Computed values

Within rVV10, an isolated sheet of alpha-ZrI₂ (4-layer-thick film) is found to have an EA of 3.9 eV.